DFT results

W3MoTeSe7 in #6, (001) biaxial strain, ε = -3% / MACE-MPA-0+D3(BJ) (machine-learned potential) / energy relative to the unstrained structure 27.41 meV/atom / ⟨σ∥⟩ (tension positive) -7.035 GPa
SnSi3C4 in Amm2, +4.5% uniaxial strain along [001], other dimensions held / PET-OMat-S (machine-learned potential) / energy relative to the unstrained structure 23.10 meV/atom / σ_uniaxial (tensile > 0) 13.67 GPa
In3AlP4 in R3m, +2% biaxial strain in the (0001) plane / PBEsol / energy relative to the unstrained structure 8.538 meV/atom / ⟨σ∥⟩ (tension positive) 2.789 GPa
α-quartz SiO2, (0001) biaxial strain, ε = -1% / non-SCC DFTB (tight binding) / energy relative to the unstrained structure 0.604 meV/atom / ⟨σ∥⟩ (tension positive) -0.798 GPa
ordered Si0.5Sn0.5 in #69, -3.6% (010) biaxial strain, out-of-plane dimension fixed / GFN1-xTB (tight binding) (remark: doubtful: it relaxed to a cell whose proportions differ from the given one's by over 8%) / energy relative to the unstrained structure 37.15 meV/atom / ⟨σ∥⟩ (tension positive) -6.521 GPa
RbCdF3 in Pm-3m, -0.75% biaxial strain in the (110) plane / RPBE / energy relative to the unstrained structure 0.659 meV/atom / ⟨σ∥⟩ (tension positive) -0.583 GPa
GeSiS2Se2 in #5, -0.5% uniaxial strain parallel to [001] / PET-OMat-S (machine-learned potential) (remark: doubtful: it relaxed to a cell whose proportions differ from the given one's by over 8%) / energy relative to the unstrained structure 0.069 meV/atom / σ_uniaxial (tensile > 0) -0.144 GPa
CaTiMoO6 in #149, +2% [0001] uniaxial strain, lateral dimensions fixed / PET-MAD-S 1.6 (machine-learned potential) / energy relative to the unstrained structure 1.695 meV/atom / σ_uniaxial (tensile > 0) 2.098 GPa